DFT results

Calculations on monoclinic COS₂Y₄ (space group P2/m, monoclinic) with hybrid DFT (HSE06) yield a calculated band-gap energy of 0.00 eV.